Computed values

Li2O7Ti3 (P2_1/m), indium on the titanium site (site 3 of 3), substituted fraction x = 1/12 by PBEsol -> substitution energy E_sub 7.18 eV
Ge2Ni3Si2Zr (Pm), neutral missing germanium atom (6-fold site), supercell size: 32 atoms, reference: pure elements by r2SCAN+SOC (remark: doubtful: it includes the strain energy of another functional's geometry) -> E_f 0.14 eV